Computed values

compound; symmetry; system; functional; remark; result
TaC (tantalum monocarbide); Fm-3m; unsupported (100) film with a thickness of 0.89 nm, made, 4-layer slab at 300 K, current in the [011] direction; RPBE on rescaled r2SCAN geometries; not checked against measurements; "ballistic conductance per unit width 11.6 G₀/nm; ballistic conductance per unit cross-sectional area 0.997 ×10¹⁵ S/m²; ratio of ballistic conductance per cross-sectional area to that of the bulk 0.942; conductivity relative to bulk at the same constant relaxation time 0.823"
amorphous ternary oxide containing indium and zinc in a mole ratio of 1 to 2; -; O atom (bonded to 1 In and 3 Zn at 1.91 to 2.12 Å) (the lower in coupling of 2 such), defect-free, melt-quenched sample 7; r2SCAN with semicore states; "such values missed their lab check; a learned potential made the glass"; ¹⁷O quadrupole coupling C_Q (eQV_zz/h) 2.89 MHz
transition state of the gas-phase protolysis Pt(CH3)(cod)F + HF → Pt(cod)F2 + CH4; -; "singlet path; cod: 1,5-cyclooctadiene"; ωB97X-D3(BJ); -; "r(Pt–C) for the bond being broken 2.34 Å; breaking-bond Pt-C MBO 0.45; r(H–F) for the bond being broken 1.29 Å; breaking-bond H-F MBO 0.33; incipient Pt–F bond distance 2.38 Å; Mayer bond order between the bond-forming Pt and F atoms 0.23"
AlAs (F-43m) with Mg on 1.56% of the Al sites (3.4×10²⁰ cm⁻³); -; periodic array of neutral dopants, at the undoped r2SCAN lattice, no spin-orbit coupling; LAK on r2SCAN geometries; the same calculation in HSE06 missed its lab check; "hole optical mass from rigid-band filling of the pure host to the same carrier concentration 0.553 m0; unscreened plasma energy of the undoped host in the rigid-band approximation at the same hole concentration 0.923 eV"
the reaction WO2* → WO* + O* on Si-terminated tetragonal WSi2(112) precovered with 12.1 O per nm²; -; 1.24 nm² cell; RPBE//rev-vdW-DF2; "this method puts whole depositions too far uphill; the surface itself rearranges; the layer rearranges into a higher form than its reference, and a lower one may exist; an adsorbed state may be short-lived; may include a further rebuilding of the surface"; energy change of the surface reaction, each species adsorbed on its own 1.43 eV
Ti3SiC2 (titanium silicocarbide); P63/mmc; Ge_i defect; r2SCAN; "not checked against measurements; it pushes an atom of Si off its site"; E_sol(Ge) vs. bulk Ge 1.02 eV
amorphous organosilicate dielectric (SiCOH) averaging 0.33 methyl groups per silicon atom (simulated as Si30C10O55H30); -; reaction Si-O + HBr → Si-Br + H-O of one molecule with one Si-O bond, in the product state for one 1.65 Å bond selected for its low-energy transition state, attacked Si coordinated to 3 O and 1 C, leaving O to 2 Si at 122° to that bond; r2SCAN+rVV10; the glass is a bond-switching model; "Bader charge on the attacked Si atom 3.01 e; QTAIM charge of the leaving O atom -1.46 e; Bader charge of the bromine from the molecule -0.69 e; Bader charge on the transferred H atom 0.63 e"
elementary step acac* → CH3CCHC(CH3)O* + O* on Ni2Al3(10-11) (Al-terminated); -; acac: acetylacetonate; rev-vdW-DF2; not checked against measurements; energy change of the surface reaction, each species adsorbed on its own -1.21 eV